First-principles data

Task: estimate the r2SCAN+rVV10 with HSE06 band edges result for Bi2Te2Se (0001) [R-3m]/Ag3AsS4 (010) [Pmn21].
Answer: valence offset (film less substrate) 0.45 eV